Computed values

| compound | space group | method | remark | result |
|---|---|---|---|---|
| orthorhombic CaBiMgO4 | Imma | r²SCAN | - | ρλ along the worst axis 99.7 ×10⁻¹⁶ Ω m² |
| monoclinic PdAg2Sn4 | C2/m | r²SCAN | metallic, and in good metals electrons carry most of the heat | ratio of bulk to shear moduli (K/G) 2.97; speed of sound (longitudinal) 3.56 km/s; shear sound velocity 1.72 km/s; Debye sound velocity vD 1.93 km/s; Debye temperature TD 204 K; κph,min 0.49 W/(m K) |
| LaFe2Al5 | Immm | r²SCAN | - | lanthanum 5d density of states at the Fermi energy per eV per lanthanum atom 0.35; lanthanum 4f density of states at the Fermi energy per eV per lanthanum atom 0.070; iron 3d density of states at the Fermi energy per eV per iron atom 0.83; aluminum 3p density of states at the Fermi energy per eV per aluminum atom 0.19 |
| triclinic C10H10F3NO7 | P-1 | r2SCAN+rVV10 | - | average Bader charge of C 0.98 e; average Bader charge of H 0.19 e; average Bader charge of O -1.21 e; average Bader charge of N -1.28 e; average Bader charge of F -0.67 e |